Simulation summary

platinum nickel silicide (PtNiSi₂) (space group Pmn2₁, #31), (010)-oriented surface, d_slab = 5.4 Å / PBE / density of states at the Fermi energy: 0.689 states/eV per atom
nickel aluminum arsenide (Ni₂AlAs) (space group Pmn2₁, #31), (100)-oriented surface, d_slab = 10.6 Å / LDA / density of states at the Fermi energy: 0.420 states/eV per atom
NiSi (space group Pmmn), (010) surface, 9.8 Å film / PW91 / density of states at the Fermi energy: 0.370 states/eV per atom
calcium indium nitride (Ca₂InN) (space group Cmcm, #63) / PBE (remark: doubtful) / density of states at the Fermi energy: 0.274 states/eV per atom
fcc Fe (space group Fm3̄m, #225) / PBE (remark: not the ground state) / density of states at the Fermi energy: 1.402 states/eV per atom / average vF: 3.913 10⁵ m/s / spin polarization around the Fermi energy: 14.89 % / maximum site-projected spin moment: 1.036 μ_B [expt.: ordered moment 0.7 μB (γ, for Fe, neutron diffraction)]
tin copper oxide (SnCuO₂) (space group Cm, #8), 2D sheet, layer count 1 / rVV10 / density of states at the Fermi energy: 0.273 states/eV per atom
lithium carbide (LiC₁₂) (space group P6/mmm, #191), 2D sheet, 2-layer / LDA / density of states at the Fermi energy: 0.125 states/eV per atom
HfMoP2 (space group Imm2), (010) surface, 6.8 Å film / WC / density of states at the Fermi energy: 0.768 states/eV per atom
ZrNb2 (space group Fmmm), (010) surface, 9.9 Å film / r2SCAN+SOC (remark: doubtful) / density of states at the Fermi energy: 1.476 states/eV per atom
cobalt palladium silicide (CoPdSi₂) (space group P2₁, #4), (001)-oriented surface, d_slab = 4.6 Å / PBEsol / density of states at the Fermi energy: 0.370 states/eV per atom